Simulation summary

Task: estimate the r2SCAN meta-GGA result for the (001) surface of NiV2O6 (nickel(II) metavanadate) [C2/c, No. 15] (t_film = 5.3 Å).
Answer: surface energy 0.73 J/m2

Q: What does PET-OMat-S (machine-learned potential) give for the (001) surface of iron metagermanate clinopyroxene (t_film = 5.0 Å)?
A: The surface energy is 0.78 J/m2.

Task: estimate the HSE06 hybrid DFT result for the (010) surface of Al6 Cu1 Ni1 Pt2 [Cm, No. 8] (t_film = 8.3 Å) (remark: doubtful: it includes the strain energy of another functional's geometry).
Answer: surface energy 1.54 J/m2

Task: estimate the vdW-DF result for the (010) surface of Ta2NbAsP2 [Amm2] (14.9 Å film) (remark: doubtful: it includes the strain energy of another functional's geometry).
Answer: surface energy 2.44 J/m2

Q: What does HISS+SOC give for the (11-20) surface of La2 Li1 O6 Ta1 [R-3, No. 148] (t_film = 5.7 Å) (remark: doubtful: it includes the strain energy of another functional's geometry)?
A: The surface energy is 1.08 J/m2.

Task: estimate the DFT (PBEsol) result for the (001) surface of Al1 Mo3 V3 [P-1, No. 2] (t_film = 11.4 Å).
Answer: surface energy 2.66 J/m2

Experimentally, TiO2 (anatase, I41/amd) has a mean surface energy of 0.74 J/m² (anhydrous surface).
Task: estimate the DFT (PBEsol) result for the (110) surface of anatase TiO2 [I41/amd] (5.3 Å film).
Answer: surface energy 1.05 J/m2

Q: What does DFT (PBEsol) give for the (100) surface of MgGa2SiAs4 [I-42m] (14.4 Å film)?
A: The surface energy is 1.16 J/m2.